r²SCAN+D3(BJ) predicts that aluminum replacing zinc (AlZn) (site 4 of 4) in Zn₄Mg₂SSe₅ in P3m1 (25% Al doping) has a calculated gap between filled and empty levels of 0.000 eV.
HSE gives Tl₂ScLiF₆ in Fm3̄m a calculated widest gap near the Fermi level of 5.518 eV and a calculated gap between filled and empty levels of 5.518 eV.
PET-OMat-S (machine-learned potential) gives a neutral iridium vacancy (VIr) (13-fold site) in InIr₄Y₅ in P4/mmm (vs. pure elements, 40 atoms/cell) a defect formation energy of 1.59 eV.
HSE12s predicts that the (100) facet of TlFe₂Se₂ in I4/mmm (7.2 Å thick layer) (remark: doubtful: this k-mesh is coarse for a metal) has a work function of 3.69 eV.
HSE predicts that a (100) film of ZrRu2Si2 (about 8 Å thick (on the ordered crystal's own axes), with Pd for the outermost Ru) has a net moment of 0.10 μB/atom.
HSE gives gallium replacing magnesium (GaMg) (site 1 of 2) in ordered Mg₀.₅Cd₀.₅Te in R3m (substitution level 1/8) (remark: doubtful) a calculated widest gap near the Fermi level of 0.920 eV, a net spin moment of the cell of 0.500 μB and a largest spin moment on one atom of 0.130 μB.
r²SCAN gives gallium replacing aluminum (GaAl) in Al₂Cs₂P₂O₉ in P1̄ (substitution level 1/4) a lattice constant a of 4.926 Å, a lattice constant b of 7.166 Å, a lattice constant c of 8.078 Å, a mean distance from the doped site to its 4 nearest neighbours of 1.826 Å and a change in volume per atom of 0.309 %.
LDA gives NiRh₂Cs₂S₄ in Fmmm a density of states within about 0.2 eV of the Fermi level of 0.826 states/eV per atom and a largest spin moment on one atom of 0.004 μB.
r²SCAN+SOC gives the (100) surface of BaSr8Ca4 in I4/m (22.1 Å film) a density of states within about 0.2 eV of the Fermi level of 1.278 states/eV per atom.
HSE12s gives a neutral barium vacancy (VBa) (next to 3 Ag and 2 Pt) in Ag₂PtBa₄ in P1̄ (35-atom host supercell) a density of states within about 0.4 eV of the Fermi level of 0.552 states/eV per atom.
r²SCAN gives a neutral niobium vacancy (VNb) in NbLaSr₂N₄ in Pmn2₁ (32-atom host supercell) a net spin moment of the cell of 5 μB.
LDA gives tantalum replacing vanadium (Ta_{V}) (site 2 of 3) in V₅Ba₅O₁₄ in P3̄m1 (substitution level 1/5) (remark: doubtful: it includes the strain energy of another functional's geometry) a substitution energy of -0.02 eV.
HSE06+D3(BJ) predicts that O1-NiO₂ has a calculated widest gap near the Fermi level of 2.446 eV and a calculated gap between filled and empty levels of 2.446 eV.
GGA-PBEsol predicts that the (110) facet of ZnPo in F4̄3m (20.0 Å thick layer) has an ionization energy of 4.64 eV.
HSE gives phosphorus replacing selenium (PSe) (4-fold site) in SnSr₂Se₄ in Ama2 (substitution level 1/16) (remark: doubtful: it includes the strain energy of another functional's geometry) a substitution energy of 2.59 eV.
PET-OMat-S (machine-learned potential) predicts that Pt₈V in I4/mmm has a shear modulus (Hill average) of 71.53 GPa, a Young's modulus (Hill average) of 195.3 GPa, an elastic constant C11 of 340.4 GPa, an elastic constant C12 of 164.4 GPa, an elastic constant C13 of 214.4 GPa and an elastic constant C33 of 300.6 GPa.
HSE predicts that arsenic replacing sulfur (AsS) (next to 2 Ca and 4 Sn) in Sn₃CaS₄ in Cmmm (substitution level 1/16) (remark: doubtful: it includes the strain energy of another functional's geometry) has a substitution energy of 1.26 eV.
WC gives a neutral Pt vacancy (7-fold site) in Ba3Pt7Cu2 in R-3m (36-atom cell) a density of states within about 0.4 eV of the Fermi level of 0.441 states/eV per atom.
GGA-PBEsol gives a neutral H interstitial in YHfSb in P4/nmm (24-atom cell, from the pure elements) a defect formation energy of -0.84 eV.
GGA-PBEsol gives TiZrTe₃ in P2₁/m a volume of 25.3 Å³/atom.
HISS gives a neutral native scandium interstitial (Scᵢ) in Sc₅Sb₄Bi in Immm (30-atom host supercell) a density of states within about 0.4 eV of the Fermi level of 0.320 states/eV per atom.
vdW-DF-C09 gives the neutral hydrogen interstitial (Hᵢ) in ordered Ga₀.₅Al₀.₅P₀.₂₅As₀.₇₅ in Pmm2 (32-atom host supercell) a net spin moment of the cell of 0.918 μB and a largest spin moment on one atom of 0.252 μB.
vdW-DF-C09 predicts that the (11-20) surface of SrAl2H2 in P-3m1 (13.5 Å film) (remark: doubtful: it includes the strain energy of another functional's geometry) has a surface energy of 1.36 J/m2.
r²SCAN gives the (10-10) surface of Fe2Co2PtNi in P-3m1 (14.0 Å film) (remark: doubtful: it includes the strain energy of another functional's geometry) a surface energy of 2.27 J/m2.
r²SCAN gives a neutral indium vacancy (VIn) (next to 5 Pd and 3 Pt) in In₄Pd₃Pt in R3̄m (32-atom host supercell) a mean outward shift of the defect site's first shell of neighbours of 0.090 Å and a largest shift of a host atom of 0.169 Å.
HSE predicts that Hg₂Mg₂RbAs₃ in Pmmm has a lattice constant a of 4.445 Å, a lattice constant b of 4.475 Å, a lattice constant c of 10.75 Å, a density of 5.905 g/cm³, a mean distance to the nearest neighbour of 2.826 Å and a mean distance from Rb to its 20 nearest neighbours of 4.110 Å.
r²SCAN+D3(BJ)-ATM gives BiZn₆Y₆Cs₆Se₁₇ in Amm2 a calculated widest gap near the Fermi level of 2.066 eV and a calculated gap between filled and empty levels of 0.000 eV.
r²SCAN gives Al₄PbBaS₈ in P422 a hole mass (harmonic mean over directions) of 1.827 m_e and an energy of mixing from BaAl2S4 and PbAl2S4 in the P4/nbm structure of 4.755 meV/atom.
r²SCAN+rVV10 predicts that a neutral titanium vacancy (VTi) (site 3 of 4) in Ti₇CN₆ in C2/m (42-atom host supercell) has a density of states within about 0.4 eV of the Fermi level of 0.317 states/eV per atom.
r²SCAN predicts that a neutral native rhodium interstitial (Rhᵢ) in Pt₇Rh₂La₃ in C2/m (36-atom host supercell) has a largest shift of a host atom of 1.364 Å.
GGA-PBEsol gives VTiN in P3m1 a density of states within about 0.4 eV of the Fermi level of 0.564 states/eV per atom.
HSE12 predicts that the (001) facet of CoPSe in Pbca (11.1 Å thick layer) has a calculated band gap of 1.47 eV.